Computed values

Task: estimate the DFT-r2SCAN result for substitutional Cu on the Ni site (Cu_Ni) in tetragonal intermetallic Sc3NiAu2 (space group P4/mmm, no. 123) (substitution level 1/4).
Answer: cell parameter a 3.288 angstrom, c 10.11 angstrom, mean distance between the dopant and its 8 nearest neighbours 2.805 angstrom and relative change in volume per atom 0.611 %

Task: estimate the DFT-r2SCAN result for the tetragonal intermetallic Ca3Mg4Sc (110) surface (space group P4/mmm, no. 123) (10.7 Å thick layer).
Answer: work function 3.26 eV

Task: estimate the DFT-r2SCAN result for a neutral N vacancy (V_N) (next to 3 Nb and 3 Y) in orthorhombic YNbN2 (yttrium niobium nitride) (space group Pnma, no. 62) (calculated in a cell of 32 atoms).
Answer: mean outward relaxation of the nearest neighbours around the defect 0.050 angstrom and maximum atomic displacement in the host lattice 0.101 angstrom

Task: estimate the DFT-PBEsol result for the (100) surface of monoclinic Cd3Zn2S5 (cadmium zinc sulfide) (space group C2, no. 5) (4.5 Å thick layer).
Answer: CBM depth below vacuum 4.09 eV